| Compound | Symmetry | Method | Result |
|---|---|---|---|
| Cs₂RbI₃ | P3̄m1 | HSEsol | V/N 54 Å³ per atom |
| Mn₃GaAs | P4/nmm | r2SCAN meta-GGA | Fermi-level density of states 0.53 per eV per atom |
| CsNaHfF₆ | F4̄3m | HSE06 hybrid DFT | net magnetization 0.0 μB per atom |
| Ca₃Cd₄Si₂ | Cm | r2SCAN meta-GGA | net magnetization 0.0 μB per atom |
| Cs₃SbS₂F₄ | Pc | r2SCAN+rVV10 | mass density 4.17 g cm⁻³; E_compound − E_competing phases 47 meV/atom; atomisation energy per atom 3.67 eV per atom |
| SrLa₂F₈ | P4/mmm | r2SCANh | formation enthalpy -4.4 eV per atom |
| TaMoB₄ | P6/mmm | r2SCAN meta-GGA | V/N 9 Å³ per atom |
| FeVO₄·H₂O | C2/c | r2SCAN+U | largest altermagnetic splitting between spin-up and spin-down bands 0.40 eV; mean altermagnetic band splitting 0.073 eV; E(lowest non-altermagnetic order) − E(lowest altermagnetic order) 2.1 meV per magnetic atom |